Simulation summary

Calculations on Fe6Co2PdPtNi2 (Cm) with GAM (remark: doubtful: it includes the strain energy of another functional's geometry) yield an E_mix (ref. Fe3CoPtNi and Fe3CoPdNi, both Amm2) of -2.568 meV/atom.